Simulation summary

When MnZnF4 (P21212) is calculated with PET-OMat-S (machine-learned potential), the energy relative to the ordered Pnc2 structure is 1.414 meV per atom.